First-principles data

Formula, Symmetry, System, Theory, Remark, Result
orthorhombic TiMo3N2, "Imm2, #44", -, r²SCAN, doubtful: it includes the strain energy of another functional's geometry, formation energy from the elements -0.7 eV per atom
tetragonal niobium phosphide (110), "I4_1md, #109", 7.0 Å film, PBEsol, -, surface energy σ 2.5 J m⁻²